DFT results

Task: estimate the HISS result for a (010) slab of CaScCuSe$_3$ [P2$_1$/m] (t$_{film}$ = 7.7 Å).
Answer: electron affinity 3.15 eV

Q: What does TASK give for a (110)-oriented film of Cs$_2$Ga$_2$As$_2$O (slab thickness of about 8 Å, surface indexed in the ordered cell)?
A: The electron affinity is 0.36 eV.

Task: estimate the SOGGA result for a (11-20) slab of PbMn$_2$Cl$_6$ [P-31m] (t$_{film}$ = 9.7 Å).
Answer: electron affinity 4.18 eV

Task: estimate the r2SCAN result for a (001) slab of MgS$_2$ [Pa-3] (t$_{film}$ = 12.1 Å).
Answer: electron affinity 3.01 eV

Task: estimate the PBEsol+D3(BJ) result for the (110) surface of NaCuC2 [P4/mmm] (10.5 Å film).
Answer: electron affinity 3.87 eV

Q: What does LDA give for a (001) slab of pyrite-type PbO$_2$ (t$_{film}$ = 5.4 Å)?
A: The electron affinity is 7.10 eV.

Q: What does HSE06 give for a (010) slab of NaAgN$_2$O$_4$ [Fdd2] (t$_{film}$ = 8.3 Å)?
A: The electron affinity is 3.11 eV.

Q: What does PBEsol give for a (100) slab of MgPb$_2$SSe$_2$ [Imm2] (t$_{film}$ = 4.1 Å)?
A: The electron affinity is 2.95 eV.

Q: What does rVV10 give for an isolated sheet of Ga$_6$Te$_3$SeS$_2$ [Cm] (N = 2 layers) (remark: doubtful)?
A: The electron affinity is 4.08 eV.

Q: What does LAK give for the (11-20) surface of ZnAlSbTe [R3m] (6.5 Å film)?
A: The electron affinity is 4.35 eV.

Task: estimate the PBEsol+D3(BJ) result for a (100) slab of InGa$_3$Al$_2$P$_6$ [C2] (t$_{film}$ = 17.6 Å).
Answer: electron affinity 4.29 eV

Q: What does r2SCAN give for a (11-20) slab of Sr$_2$P [R-3m] (t$_{film}$ = 8.8 Å)?
A: The electron affinity is 2.42 eV.

Q: What does LDA give for a (100) slab of Tl$_4$InBr$_5$ [I4/m] (t$_{film}$ = 15.5 Å)?
A: The electron affinity is 3.55 eV.

Task: estimate the HSE06 result for a (100) slab of Pb$_3$CdS$_4$ [Imm2] (t$_{film}$ = 8.1 Å).
Answer: electron affinity 3.03 eV

Q: What does HSE06 give for the (110) surface of K2NaCrF6 [Fm-3m] (8.8 Å film)?
A: The electron affinity is 1.92 eV.

Task: estimate the r2SCAN result for a (001)-oriented film of KHgSe (≈7-Å-thick layer with the outermost K substituted by Tl, indices in the ordered crystal's lattice basis).
Answer: electron affinity 3.67 eV

Q: What does HSE06 give for a (001) slab of ThPo$_2$Br$_2$ [C2/m] (t$_{film}$ = 6.7 Å) (remark: doubtful: this k-mesh is coarse for a metal)?
A: The electron affinity is 3.99 eV.

Task: estimate the r²SCAN+D3(BJ) result for a (11-20) slab of BaIrSbO$_6$ [P312] (t$_{film}$ = 5.3 Å).
Answer: electron affinity 4.44 eV

Task: estimate the mTASK result for a (001) slab of MgCuP [P4/nmm] (t$_{film}$ = 12.2 Å).
Answer: electron affinity 0.78 eV

Task: estimate the r2SCAN result for an isolated sheet of InSb$_5$Se$_4$Te$_5$ (remark: doubtful).
Answer: electron affinity 4.40 eV

Task: estimate the r2SCAN result for a (010) slab of Ga$_6$P$_2$As$_3$Sb [Cm] (t$_{film}$ = 17.9 Å).
Answer: electron affinity 3.84 eV

Task: estimate the MS1 result for a (110) slab of Ba$_4$SiCl$_4$ [C2/m] (t$_{film}$ = 13.2 Å).
Answer: electron affinity 1.70 eV

Q: What does HISS give for the (11-20) surface of TlGeSbBr6 [P312] (3.6 Å film)?
A: The electron affinity is 3.92 eV.

Q: What does PBEsol give for a (100) slab of Cs$_2$PbCl$_2$At$_2$ [I4/mmm] (t$_{film}$ = 5.7 Å)?
A: The electron affinity is 2.46 eV.

Q: What does r2SCAN give for a (101) slab of Ag$_2$HgBr$_4$ [I-42m] (t$_{film}$ = 10.7 Å)?
A: The electron affinity is 4.89 eV.

Q: What does r2SCAN give for a (100) slab of In$_3$PAs$_2$ [Imm2] (t$_{film}$ = 6.4 Å)?
A: The electron affinity is 4.43 eV.

Task: estimate the HISS result for the (11-20) surface of In4N3As [P3m1] (7.3 Å film).
Answer: electron affinity 4.37 eV

Q: What does r2SCAN give for the (110) surface of FrPbSb [C2/m] (8.6 Å film)?
A: The electron affinity is 3.02 eV.

Q: What does LDA give for a (0001) slab of hexagonal LaBr$_3$ (t$_{film}$ = 15.6 Å)?
A: The electron affinity is 3.39 eV.

Q: What does rev-vdW-DF2 give for a (11-20)-oriented film of Sr$_2$AsI (≈9-Å-thick layer with the outermost As substituted by Sb, indices in the ordered crystal's lattice basis)?
A: The electron affinity is 2.92 eV.

Task: estimate the mTASK result for a (11-20) slab of Hf$_2$CN$_4$ [P-3m1] (t$_{film}$ = 5.3 Å).
Answer: electron affinity 1.77 eV

Q: What does r²SCAN+D3(BJ) give for an isolated sheet of MgVI$_4$ [P2/m] (N = 2 layers)?
A: The electron affinity is 3.16 eV.